Calculated properties

| Compound | Case | Functional | Remark | Hf 4f initial-state BE shift relative to the average for atoms inside pristine monoclinic HfO2 [eV] | Final-state binding-energy shift ΔE_final of Hf 4f w.r.t. the interior average of pristine monoclinic-phase HfO2 [eV] |
|---|---|---|---|---|---|
| m-HfO2(001)/a-SiO2 heterostructure | Hf atom (bonded to 6 O at 2.06 to 2.23 Å; 1.9 Å from the defect's centre; 1.5 Å into the monoclinic HfO2 from the interface) at an O vacancy (charge +1; spin moment 1 μB; 0.7 Å into the monoclinic HfO2 from the interface) in a stack | PBEsol ΔSCF on HSE06 geometries | atoms' shifts narrowly missed their lab check; one small model of the interface; the frozen core made Hf's shifts 21% too large in test molecules | 0.58 | -0.24 |